DFT (PBEsol) run on tetragonal CdSSeZn in P-4m2, tetragonal (remark: doubtful) finished: static dielectric constant κ = 10.4
DFT (PBEsol) run on trigonal Li2Se2Sr in P-3m1, trigonal finished: static dielectric constant κ = 9.4